{"formula": "cubic Ni₃Si", "sg": "Pm3̄m", "case": "Agᵢ migration", "xc": "r2SCAN meta-GGA", "silver Bader net charge in the minimum-energy state [e]": -0.12, "m_Ag, lowest-energy state [Bohr magnetons]": 0, "defect relaxation volume in the ground state [Å3]": 25.6, "shortest Ag-Ni distance in the lowest-energy state [Å]": 2.54, "shortest Ag-Si distance in the lowest-energy state [Å]": 2.62}